{"compound": "La2PdAs", "space_group": "Cmcm", "system": "neutral Pd vacancy, 32-atom cell", "method": "GGA-PBEsol", "density of states within about 0.4 eV of the Fermi level [states/eV per atom]": 0.617}